{"formula": "pristine Cu(100)", "case": "surface Cu atom (bonded to 8 Cu, and to Cl of the adsorbate; level with the adsorbate-free surface's top heavy atom; one of 4 alike) beside reacted MoO2Cl2 (split into ClMoO2 (on Cu) and Cl (on Cu)), at a coverage of 0.99/nm²", "xc": "RPBE ΔSCF on r²SCAN+rVV10 geometries", "remark": "its lab check passed, but had no case like this; other products may be lower", "Cu 2p3/2 core-electron binding energy (CEBE) from E_F on a scale anchored to one measured line [eV]": 932.54, "Cu 2p3/2 BE shift from the substrate signal [eV]": -0.27}
{"formula": "pristine Cu₂O (111) facet", "xc": "HSE06 ΔSCF on r²SCAN+rVV10 geometries", "remark": "its lab check passed, but had no case like this; another termination may be more stable; the surface is metastable, as it has a lower form; its calibration, in a metal, may not carry over", "copper 2p3/2 ionisation energy (interior line, approx. 4 Å below the surface, relative to vacuum, calibrated against a single measured line) [eV]": 937.46}